Simulation summary

Al<sub>4</sub>TeSe<sub>2</sub>S in P3m1 was studied in PBEsol+D3(BJ), where its volume per atom equals 24.0 A^3/atom.